Within HSE06, P on Si's site with added H near the interface of pseudomorphic Si0.5Ge0.5 on Si(001) (3.4 Å deep in Si, measured from interface 1) (remark: one site in one model; the passivant doesn't stay bonded at the defect) is found to have a net spin moment (charge state +2) of 0.00 μB.
the H-decorated V_O near the interface between the (001) face of monoclinic HfO2 and amorphous SiO2 (0.6 Å into the a-SiO2 from interface 1) was studied in HSE06 (remark: one site in one model), where its net spin moment (charge state 0) equals 1 μB, its length of the H atom's shortest bond, to Si (charge state 0) equals 1.507 Å, its intrinsic atomic orbital (IAO) charge of the H atom (charge state 0) equals -0.23 e and its largest Hirshfeld spin of one atom, on Hf (charge state 0) equals 0.36 μB.
the gas-phase protolysis NbCp(CO)4 + CH3OH → Nb(CH3O)(CO)4 + CpH was studied in ωB97X-D3(BJ), where its activation entropy at 298 K and 1 bar (from separated reactants, singlet path) equals -164.4 J/(mol K) and its zero-point contribution to the activation enthalpy (from separated reactants, singlet path) equals -10.5 kJ/mol.
the reaction AlH(CH3)2* → AlH(CH3)* + CH3* on Al-terminated Al3Ta(110) precovered with 3.6 N(CH3)2 per nm² (1.4 nm² cell) was studied in harmonic transition-state theory on RPBE//rev-vdW-DF2 (remark: an adsorbed state may be short-lived; the layer rearranges into a higher form than its reference, and a lower one may exist; only an estimate, as no saddle converged), where its log10 of the backward rate constant in s⁻¹ (300 °C, per site at unit coverages) equals 5.3.
A Ge atom (bonded to 3 Ge at 2.48 to 2.50 Å; 0.0 Å from the defect's centre; 0.5 Å into the Ge from the interface) at a Ge dangling bond (backed by three Ge) (charge -1; 0.5 Å into the Ge from the interface) in a stack of GeO2-covered Ge(110) was studied in r2SCAN ΔSCF on HSE06 geometries (remark: atoms' shifts narrowly missed their lab check; one small model of the interface), where its core-level Ge 2p binding-energy shift (relative to the mean line inside the Ge without the defect) equals -1.11 eV.
polar orthorhombic (Pca21) HfO2 with Sr on 3.12% of the cation sites and W on 3.12% of the cation sites (stress-free, one quasi-random Hf30SrWO64 cell, uniform polarization reversal with oxygen crossing the cation planes, through Pbcm) was studied in r2SCAN (remark: the same calculation in r2SCAN+rVV10 missed its lab check; real films switch at far lower fields), where its intrinsic coercive field from the path's steepest slope (forward) equals 18.9 MV/cm and its intrinsic coercive field from the path's steepest slope (backward) equals 20.6 MV/cm.
An H atom (neighbours In at 1.79 Å (which has 4 O); nearest O at 2.51 and 2.52 Å) at interstitial H (charge -1; as H on metal; nearest metals In at 1.8 Å, Ga at 2.3 Å, In at 2.9 Å, In at 2.9 Å and In at 3.7 Å) in amorphous In-Ga-Zn oxide (In:Ga:Zn = 10:1:1) was studied in LAK on r2SCAN geometries (remark: such values missed their lab check, which had only other elements; a learned potential made the glass; usually not the lowest form at this charge), where its quadrupole coupling C_Q of ²H equals 0.057 MHz and its field-gradient asymmetry η equals 0.11.
Within HSE06, vanadium (V, which isn't a vacancy) on Al's site in alpha-Al2O3 in R-3c (charge -1, spin 3/2, about C3 symmetry, nucleus: Al with 6 O at 1.84 to 2.01 Å, 2.78 Å from the atom with the most spin, mean of 3 alike) (remark: the isotropic part lacks core polarization) is found to have a principal ²⁷Al hyperfine value (smallest in size) of 0.29 MHz, a principal ²⁷Al hyperfine value (middle in size) of 0.35 MHz and a principal ²⁷Al hyperfine value (largest in size) of 2.83 MHz.
The reaction (O)2Si(OEt)2* + H2O → (O)2Si(OH)(OEt)* + EtOH (co-reactant's ligand exchange; following O-H* + Si(OEt)4 → O-Si(OEt)3* + EtOH and then O-H* + O-Si(OEt)3* → (O)2Si(OEt)2* + EtOH; the grafted Si is bonded to two O of the surface) on amorphous SiO2 with 4.1 OH per nm² (1.45 nm² cell) was studied in transition-state theory on rev-vdW-DF2//r2SCAN+rVV10 (remark: r2SCAN+rVV10 missed its lab check on barriers; one patch of a glass that a learned potential made), where its log10 of the rate of crossing the barrier in s⁻¹ (from the gas at 1 Torr, per free site, 100 °C) equals -7.7, its log10 of the rate of crossing the barrier in s⁻¹ (from the gas at 1 Torr, per free site, 200 °C) equals -5.9, its log10 of the rate of crossing the barrier in s⁻¹ (from the gas at 1 Torr, per free site, 300 °C) equals -4.8, its log10 of the rate of crossing the barrier in s⁻¹ (from the gas at 1 Torr, per free site, 400 °C) equals -4.0, its log10 of the rate constant of crossing the barrier in s⁻¹ (from the adsorbed state, 100 °C) equals -3.3 and its log10 of the rate constant of crossing the barrier in s⁻¹ (from the adsorbed state, 200 °C) equals -0.4.
The O atom (of those within 4 Å) whose 1s level changes most at an O vacancy (charge +2) in amorphous In-Zn oxide (In:Zn = 1:1) was studied in HSE06 ΔSCF on r2SCAN geometries (remark: not checked against measurements; a learned potential made the glass; some sites aren't minima in HSE06; some sites include a lasting rearrangement of the glass), where its scatter (1σ) of the core-level O 1s binding-energy shift (over 32 sites) equals 0.41 eV.
Within r2SCAN with HSE06 band edges, Pd on Ge's site in rutile GeO2 in P42/mnm (with the pure elements as reservoirs) (remark: not checked against measurements) is found to have a formation energy with Fermi level in mid gap of 4.26 eV and a most stable charge with Fermi level in mid gap of 0.00 e.
Al_Si at the coincidence interface of tetragonal MoSi2(110) with elemental Ru(0001) (in place of the most compressed Si, solute density 1 per 1.24 nm², commensurate at 7:19 surface cells, rotated through 4.2°, Ru lattice strained by 1.6% and 1.3%) was studied in r2SCAN (remark: not checked against measurements; an idealized interface, with no sites tried inside the Ru), where its segregation energy from a substitutional site in bulk MoSi2 (negative if bound) equals 0.03 eV.
Within binary-encounter-Bethe (BEB) theory on G0W0 levels//ωB97X-D3(BJ), gaseous Si2H5Cl (name: chlorodisilane) (remark: not checked against measurements) is found to have an electron-impact ionization rate coefficient (Maxwellian electrons, kT = 2 eV) of 2.5e-16 m³/s, an electron-impact ionization rate coefficient (Maxwellian electrons, kT = 3 eV) of 2.4e-15 m³/s, an electron-impact ionization rate coefficient (Maxwellian electrons, kT = 5 eV) of 1.7e-14 m³/s and an electron-impact ionization rate coefficient (Maxwellian electrons, kT = 10 eV) of 9.1e-14 m³/s.
(Mg, Zr) co-doped layered hexagonal Al0.75Sc0.25N with 2.08% Mg and 2.08% Zr on the cation sites, layers held flat (fully relaxed, single Al34Sc12ZrMgN48 SQS) was studied in r2SCAN+rVV10 (remark: not checked against measurements), where its lattice constant a equals 3.407 Å and its lattice constant c equals 4.277 Å.
Within PBEsol ΔSCF on r2SCAN geometries, Ge on Si's site next to P on Si's site in 4H-SiC in P63mc (4H polytype, charge +1, on the Si site with 4 C at 1.89 to 1.90 Å and the Si site with 4 C at 1.88 to 1.89 Å, atom: Ge with 4 C at 1.95 to 1.99 Å, part of the defect) (remark: such values missed their lab check) is found to have a core-level Ge 2p binding-energy shift (relative to Ge on Si's site at charge 0) of 0.45 eV.
Within HSE06+D3(BJ), S replacing O near the interface of amorphous Al2O3 on a single MoS2 layer (distance to interface 1 = 6.6 Å, in a-Al2O3, Al coordination number 3) (remark: one site in one model; a metastable level; includes a wider rearrangement of the stack; this method missed its lab check; includes rebonding) is found to have a mass-weighted displacement ΔQ between the charge states (+2/+1) of 20.3 amu^½ Å.
Within PBEsol, the band of the bend of OH bonded to Si (mixed with the Si-O stretch of OH bonded to Si; motion of the slab's own bonds; the lower in wavenumber of 2 such; one mode per cell) at the reacting site before the step O-H* + O-MoO2Cl* → (O)2MoO2* + HCl (earlier: MoO2Cl2 binds at O-H and loses Cl as HCl) on Si(100)-2×1 saturated with one OH and one H per dimer (OH groups aligned on one side of the row) (cell area 1.2 nm²) (remark: another conformer than in r2SCAN+rVV10) is found to have a harmonic wavenumber of 871 cm-1.
Within r2SCAN with half a core hole, an O atom (of a hydroxyl; neighbours Zn at 1.98 Å (which has 4 O), In at 2.17 Å (6 O), Zn at 2.19 Å (5 O); H at 1.013 Å; 1.01 Å from the defect) at interstitial H (charge +1; as a hydroxyl; nearest metals Zn at 2.4 Å, Zn at 2.5 Å, In at 2.5 Å, Ga at 2.7 Å and In at 2.7 Å) in amorphous In-Ga-Zn oxide (In:Ga:Zn = 2:1:3) (remark: such values missed their lab check; a learned potential made the glass; includes a lasting rearrangement of the glass) is found to have a shift of the onset of the O K-edge absorption (relative to the same atom without the defect) of 2.35 eV and a shift of the centroid of the O K-edge absorption (relative to the same atom without the defect) of 1.84 eV.
Within r2SCAN+rVV10, Cl/CoSi2(111) (Si-Co-Si trilayer termination) at 16.4 Cl nm⁻², from the clean surface (1.10 nm² surface cell) (remark: a rebuilt layer, which a real surface needn't reach; r2SCAN+rVV10's magnetism here may be an artefact) is found to have a number of broken back bonds in the cell of 13.
The (H_i–Cl_Se) defect complex in 2H-WSe2 (2H polytype, at the measured lattice, charge -1, Cs symmetry, local vibrational mode: the 2nd highest of 3) was studied in RPBE, where its harmonic wavenumber equals 1248 cm-1.
nitrogen substituted on the oxygen site at the 180° domain wall on (010) in ferroelectric Pca2_1 ZrO2 (tetragonal mode preserved across the wall, polar layers in registry, charge state -1, defect at (0.25, 0.25, 0.25) in the nonpolar parent cell, 4-fold coordinated O site, one defect per 54 Å² of wall, wall motion with O remaining inside its cation tetrahedron) was studied in LDA on r2SCAN+rVV10 geometries (remark: not checked against measurements; uncorrected for its images' field, which can attract the wall), where its highest overall climb for the wall to pass the defect (easier direction) equals 0.402 eV and its highest overall climb for the wall to pass the defect (harder direction) equals 0.404 eV.
an adsorbed Fe monomer on ML 1T-PtSe2 (no chemical reaction with the support) was studied in HSE06+D3(BJ)//r2SCAN+rVV10 (remark: the same calculation in r2SCAN+rVV10 missed its lab check; rests on an intact structure that is metastable against reacting with the surface), where its binding energy against the free atom (positive if bound) equals 1.58 eV.
the elementary step RuF4* → RuF3* + F* at the Al/Ru-terminated (110) surface of RuAl was studied in harmonic transition-state theory on optB88-vdW//rev-vdW-DF2 (remark: the same calculation in rev-vdW-DF2 missed its lab check on barriers), where its log10 of the forward rate constant in s⁻¹ (200 °C) equals 7.2, its log10 of the forward rate constant in s⁻¹ (300 °C) equals 8.2, its log10 of the forward rate constant in s⁻¹ (400 °C) equals 8.9 and its log10 of the backward rate constant in s⁻¹ (300 °C, per site at unit coverages) equals 2.9.
Within r2SCAN+rVV10 with HSE06 band edges + a polaron self-interaction correction, Hf_Cd in zinc-blende CdTe (remark: such peaks were too low in GaN) is found to have an emission peak if radiative (hole capture at charge +1) of 1.02 eV.
Within r2SCAN+rVV10//rev-vdW-DF2, the CCHCC(O)CH2CH2CC* fragmentation step giving CCCH2CH2CO* + CCHC* on an Ir(100) slab (remark: not checked against measurements) is found to have a reaction energy (each species adsorbed separately) of 0.17 eV.
Within HSE06, C on N's site next to P on Si's site in Si2N2O in Cmc21 (charge -1, spin 1/2, about C1 symmetry, nucleus: O with 2 Si at 1.60 to 1.62 Å, 3.87 Å from the atom with the most spin) (remark: this charge is never the stable one) is found to have an isotropic ¹⁷O hyperfine coupling a of -6.69 MHz, an axial ¹⁷O hyperfine coupling b (A∥ = a + 2b) of -0.58 MHz, a quadrupole coupling eQVzz/h of ¹⁷O of -5.22 MHz, a field-gradient asymmetry η of 0.14, a net spin on the atom (in its Voronoi cell) of 0.006 electrons and a net s spin on the atom (in its PAW sphere) of 0.001 electrons.
The reaction H* + Cl* → HCl(g) (recombinative desorption) at neighbouring atoms of two dimers in one row (Ge-H and Sn-Cl) on 2×1-reconstructed Ge(001), otherwise H-terminated (2.56 nm² surface cell) was studied in r2SCAN+rVV10 (remark: not checked against measurements), where its reaction energy (to the separated products) equals 2.15 eV.
Pt_Ti in tetragonal SrTiO3 (charge -1, spin 1/2, about C1 symmetry, nucleus: O with 1 Ti at 1.81 Å, 1 Pt at 2.17 Å and 3 Sr at 2.53 to 2.91 Å, 2.17 Å from the atom with the most spin) was studied in r2SCAN on HSE06 geometries (remark: some of the distortion may be the host's own; in a test radical the isotropic part was over 25% off the all-electron value), where its isotropic ¹⁷O hyperfine coupling a equals -129 MHz and its axial ¹⁷O hyperfine coupling b (A∥ = a + 2b) equals -16.4 MHz.
Within HSE06 ΔSCF on r2SCAN+rVV10 geometries, a Cl atom (bonded to Ta) of intact adsorbed TaCl5 on (-111)-oriented monoclinic ZrO2 after surface hydroxylation (4.5 × 10¹⁴ OH/cm² in bridging sites) (adsorbed at a surface density of 0.75 × 10¹⁴ per cm²) (remark: not checked against measurements; a bond of the surface opens) is found to have a core-level Cl 2p3/2 binding-energy shift (relative to Cl bonded to Ta in gaseous TaCl5, a mean over 5 such atoms) of -3.05 eV.
Within r2SCAN on HSE06 geometries, the (W_Hf–C_O) defect complex in monoclinic HfO2 (charge -2, spin 1, on the O site with 4 Hf at a mean 2.20 Å, about C1 symmetry, nucleus: Hf with 7 O at 2.02 to 2.31 Å, 3.29 Å from the atom with the most spin) (remark: hardly checked against measurements for such a metal; the isotropic part lacks core polarization) is found to have an isotropic ¹⁷⁷Hf hyperfine coupling a of 6.74 MHz and an axial ¹⁷⁷Hf hyperfine coupling b (A∥ = a + 2b) of 0.15 MHz.
Within PBEsol ΔSCF on r2SCAN geometries, Si on Y's site next to a vacancy of O in cubic Y2O3 in Ia-3 (charge -1, on the Y site with 6 O at 2.25 to 2.33 Å, atom: Y with 5 O at 2.14 to 2.38 Å, 2.4 Å from the defect) (remark: such values missed their lab check, which had only other elements) is found to have a core-level Y 3d binding-energy shift (relative to the same site in the perfect crystal) of -0.44 eV and a core-level Y 3d binding-energy shift (relative to the mean over Y's sites in the perfect crystal) of -0.47 eV.
Within r2SCAN+rVV10//rev-vdW-DF2, the elementary step SiCl3F* → SiCl3* + F* on the Si-terminated (210) surface of HfSi (cell with b < c < a) (remark: the same calculation in rev-vdW-DF2 missed its lab check; the path may rise further; only an estimate, as no saddle converged; further bonds break past the saddle) is found to have an activation barrier from the adsorbed reactant of 0.08 eV and an energy of the transition state relative to the gas-phase reactant of -0.57 eV.